Computed values

tetragonal K2GaH5 (P4/mmm, No. 123); N12; elastic constant C13: 10.83 GPa; elastic constant C33: 64.88 GPa; elastic constant C44: 16.05 GPa; Poisson's ratio (Hill average): 0.206; longitudinal speed of sound in a polycrystal: 4.561 km/s; transverse speed of sound in a polycrystal: 2.775 km/s
MgCd4S5 (I-4m2); PBEsol; elastic constant C13: 53.89 GPa; elastic constant C33: 71.75 GPa; elastic constant C44: 26.36 GPa; Poisson's ratio (Hill average): 0.367; longitudinal speed of sound in a polycrystal: 4.399 km/s; transverse speed of sound in a polycrystal: 2.017 km/s
Y2LuAlS6 (R3); PBEsol; elastic constant C13: 55.24 GPa; elastic constant C33: 97.93 GPa; elastic constant C44: 34.16 GPa; Poisson's ratio (Hill average): 0.335; longitudinal speed of sound in a polycrystal: 5.203 km/s; transverse speed of sound in a polycrystal: 2.594 km/s
Na4ZnSb2 (R-3m); PBEsol; elastic constant C13: 6.98 GPa; elastic constant C33: 45.06 GPa; elastic constant C44: 1.98 GPa; Poisson's ratio (Hill average): 0.327
tetragonal CuAuGa2S4 (I-4, No. 82); PBEsol; elastic constant C13: 71.69 GPa; elastic constant C33: 108.4 GPa; elastic constant C44: 28.65 GPa; Poisson's ratio (Hill average): 0.359; longitudinal speed of sound in a polycrystal: 4.602 km/s; transverse speed of sound in a polycrystal: 2.158 km/s
rhombohedral YNi2Zn (R-3m, No. 166); PBEsol; elastic constant C13: 56.05 GPa; elastic constant C33: 131.9 GPa; elastic constant C44: 31.31 GPa; Drude plasma energy (mean over directions): 4.745 eV; Drude plasma energy (in the basal plane): 5.360 eV; Drude plasma energy (along c): 3.176 eV
tetragonal Mg2GeSiP4 (I-4, No. 82); PBEsol; elastic constant C13: 61.08 GPa; elastic constant C33: 77.83 GPa; elastic constant C44: 46.88 GPa; Poisson's ratio (Hill average): 0.311; longitudinal speed of sound in a polycrystal: 6.516 km/s; transverse speed of sound in a polycrystal: 3.410 km/s
tetragonal CaCu2In (P4/mmm, No. 123); GAM; elastic constant C13: 38.44 GPa; elastic constant C33: 64.05 GPa; elastic constant C44: 37.84 GPa; Poisson's ratio (Hill average): 0.253; longitudinal speed of sound in a polycrystal: 3.924 km/s; transverse speed of sound in a polycrystal: 2.258 km/s
trigonal WAlN2 (P3m1, No. 156); PBEsol; elastic constant C13: 161.7 GPa; elastic constant C33: 577.7 GPa; elastic constant C44: 70.27 GPa; Drude plasma energy (mean over directions): 3.468 eV; Drude plasma energy (in the basal plane): 3.226 eV; Drude plasma energy (along c): 3.907 eV
rhombohedral ordered Sn1.5Si1.5N4 (R-3m, No. 166); PBEsol; elastic constant C13: 96.23 GPa; elastic constant C33: 516.5 GPa; elastic constant C44: 124.2 GPa; Poisson's ratio (Hill average): 0.247; Vickers hardness (empirical estimate): 20.79 GPa; longitudinal speed of sound in a polycrystal: 8.150 km/s
rhombohedral HgCd2S2Se (R3m, No. 160); HISS+SOC; elastic constant C13: 43.57 GPa; elastic constant C33: 98.91 GPa; elastic constant C44: 16.40 GPa; Poisson's ratio (Hill average): 0.360; longitudinal speed of sound in a polycrystal: 3.808 km/s; transverse speed of sound in a polycrystal: 1.782 km/s
tetragonal ordered Mg0.8Zn0.2S (I-4m2, No. 119); PBEsol; elastic constant C13: 53.45 GPa; elastic constant C33: 78.81 GPa; elastic constant C44: 29.03 GPa; Poisson's ratio (Hill average): 0.350; longitudinal speed of sound in a polycrystal: 6.004 km/s; transverse speed of sound in a polycrystal: 2.881 km/s
HfCu (P4/nmm); HSE06; elastic constant C13: 101.5 GPa; elastic constant C33: 186.3 GPa; elastic constant C44: 65.98 GPa; Poisson's ratio (Hill average): 0.294; longitudinal speed of sound in a polycrystal: 4.187 km/s; transverse speed of sound in a polycrystal: 2.263 km/s
Al3P2As (I-4m2); PBEsol; elastic constant C13: 62.21 GPa; elastic constant C33: 120.3 GPa; elastic constant C44: 56.57 GPa; Poisson's ratio (Hill average): 0.274; Vickers hardness (empirical estimate): 6.576 GPa; longitudinal speed of sound in a polycrystal: 7.023 km/s
TlBiCl6 (P312); rVV10; elastic constant C13: 4.54 GPa; elastic constant C33: 18.41 GPa; elastic constant C44: 3.54 GPa; Poisson's ratio (Hill average): 0.313
ScSiTe3 (P-31m); HSE06+D3(BJ); elastic constant C13: 15.07 GPa; elastic constant C33: 44.45 GPa; elastic constant C44: 18.30 GPa; Poisson's ratio (Hill average): 0.216
RuNiCu (I4mm); PBEsol; elastic constant C13: 193.3 GPa; elastic constant C33: 274.9 GPa; elastic constant C44: 138.2 GPa; Drude plasma energy (mean over directions): 5.524 eV; Drude plasma energy (in the basal plane): 5.905 eV; Drude plasma energy (along c): 4.669 eV
trigonal MgLaAgP2 (P3m1, No. 156); PBEsol; elastic constant C13: 49.56 GPa; elastic constant C33: 134.2 GPa; elastic constant C44: 42.14 GPa; Poisson's ratio (Hill average): 0.260; longitudinal speed of sound in a polycrystal: 5.220 km/s; transverse speed of sound in a polycrystal: 2.973 km/s
tetragonal YTiRh2 (P4/mmm, No. 123); PBEsol; elastic constant C13: 120.3 GPa; elastic constant C33: 234.9 GPa; elastic constant C44: 42.71 GPa; Drude plasma energy (mean over directions): 4.361 eV; Drude plasma energy (in the basal plane): 4.162 eV; Drude plasma energy (along c): 4.734 eV
hexagonal Hf2Zr3VN6 (P-62m, No. 189); PBEsol; elastic constant C13: 130.5 GPa; elastic constant C33: 551.9 GPa; elastic constant C44: 114.7 GPa; largest spin moment on one atom: 0.402 μB; Poisson's ratio (Hill average): 0.260; longitudinal speed of sound in a polycrystal: 7.027 km/s
rhombohedral Cd7S5Se2 (R3m, No. 160); PBEsol; elastic constant C13: 41.64 GPa; elastic constant C33: 92.50 GPa; elastic constant C44: 14.48 GPa; Poisson's ratio (Hill average): 0.368; longitudinal speed of sound in a polycrystal: 3.978 km/s; transverse speed of sound in a polycrystal: 1.819 km/s
tetragonal AgGa3As2Se2 (P-4m2, No. 115); r2SCAN; elastic constant C13: 49.89 GPa; elastic constant C33: 96.99 GPa; elastic constant C44: 28.90 GPa; Poisson's ratio (Hill average): 0.310; longitudinal speed of sound in a polycrystal: 4.328 km/s; transverse speed of sound in a polycrystal: 2.271 km/s
CoPdAg2In (P3m1); PBEsol; elastic constant C13: 79.48 GPa; elastic constant C33: 179.1 GPa; elastic constant C44: 30.59 GPa; largest spin moment on one atom: 1.821 μB; Poisson's ratio (Hill average): 0.421; longitudinal speed of sound in a polycrystal: 3.837 km/s
rhombohedral Ta2Fe3Ni (R-3m, No. 166); PBEsol; elastic constant C13: 149.0 GPa; elastic constant C33: 414.8 GPa; elastic constant C44: 118.3 GPa; largest spin moment on one atom: 1.205 μB; Poisson's ratio (Hill average): 0.280; longitudinal speed of sound in a polycrystal: 5.721 km/s